DFT results

We ran rVV10 on HfTiZr2S2Se6 (P1) and found that its mean Ti–neighbor distance (6 nearest neighbors) is 2.600 Å. We ran HSE on Zr₃TiN₄O₂ (Cm, No. 8) and found that its mean Ti–neighbor distance (6 nearest neighbors) is 2.094 Å and its mean Zr–neighbor distance (6 nearest neighbors) is 2.182 Å. When Nb₂TiSnS₈ (P-1, No. 2) is calculated with r²SCAN+D3(BJ), the mean Ti–neighbor distance (6 nearest neighbors) is 2.454 Å. When Y2HfTiN2O4 (C2) is calculated with r²SCAN, the mean Ti–neighbor distance (6 nearest neighbors) is 2.028 Å and the mean Hf–neighbor distance (6 nearest neighbors) is 2.101 Å. When Zr2TiGeO8 (Pmmm) is calculated with r²SCAN, the mean Ti–neighbor distance (6 nearest neighbors) is 2.007 Å. When ZrTi₃N₄O₂ (Cm, No. 8) is calculated with HSE, the mean Ti–neighbor distance (6 nearest neighbors) is 2.051 Å and the mean Zr–neighbor distance (6 nearest neighbors) is 2.157 Å. When ZrTiMo2S8 (Cm) is calculated with r²SCAN+D3(BJ), the mean Ti–neighbor distance (6 nearest neighbors) is 2.447 Å and the mean Zr–neighbor distance (6 nearest neighbors) is 2.529 Å.